DFT results

gaseous [Zn(NiPr2)2]2 was studied in PBE0-D3(BJ), where its shortest Zn-N distance (centre to ligand) equals 1.852 Å, its longest Zn-N distance (centre to ligand) equals 2.090 Å, its intrinsic atomic orbital charge on the central Zn equals 1.34 e, its Bader charge on the central Zn equals 1.12 e and its distance between the two central atoms equals 2.823 Å.

Within ωB97X-D3(BJ), gaseous Zn(Me-amd)2⁻ (doublet, rearranged, anion of: bis(N,N'-dimethylacetamidinato)zinc) (remark: the ion is at best metastable) is found to have a shortest Zn-N distance of 1.998 Å.